tetragonal ZrPb2O2Se2 (space group I4/mmm) / DFT (PBEsol) / electron band mass 0.26 m_0
GaAl4B3P8 (space group Cm) / DFT (PBEsol) / electron band mass 0.36 m_0
1:2 ordered perovskite barium magnesium tantalate, under 6 GPa pressure / DFT (PBEsol) / electron band mass 0.65 m_0
orthorhombic potassium aluminate (KAlO2) (space group Pbca), +1.6% equibiaxial strain in (001) / DFT (PBEsol) / electron band mass 0.42 m_0
Cs2Ba2STe2 (space group C2/m), on the lattice of Cs2Pb2STe2 / hybrid DFT (HSE06) / electron band mass 0.32 m_0
trigonal PtSnS4 (space group P3m1), -2% equibiaxial strain in (0001) / rev-vdW-DF2 / electron band mass 0.53 m_0
K2MoOCl5 (space group I4mm), -3% uniaxial strain along [100] / DFT (r2SCAN) (remark: doubtful) / electron band mass 1.80 m_0
orthorhombic GaInNa2S4 (space group Amm2) / LMBJ / electron band mass 0.41 m_0